## Ag3Au2Cd [P-62m]
r²SCAN results
shear modulus: 29 GPa
Young's modulus: 80 GPa

## NaMnF4 [P21/c]
HSE results
theoretical least direct gap: 4.23 eV
density: 3.24 g/cm³

## LiFeO2 (lithium iron oxide) [Imma, No. 74]
r²SCAN+U results
theoretical band gap: 1.1 eV

## LiRuO2F2 [I4_1md, No. 109], transition: Néel
r²SCAN linear response, Monte Carlo results
Néel temperature by linear response: 783 K

## CsTl2F3 [P-3m1]
r²SCAN results
formation energy: -2.2 eV per atom

## Cu2MgBr4 (copper magnesium bromide) [I-42m, No. 121]
r²SCAN+rVV10 results
bulk modulus: 27 GPa

## Rb3LaBi2 intermetallic [Ibam, No. 72]
HSE results
theoretical least direct gap: 1.00 eV

## Ca4AgPSe2 [Cmmm, No. 65]
r²SCAN results
net magnetic moment: 0.0 μB per atom